Computed values

[PBEsol] MgPb₄SSe₄ (I4/m, no. 87), (001) biaxial strain, ε = +1%: volume per atom = 27 Å³/atom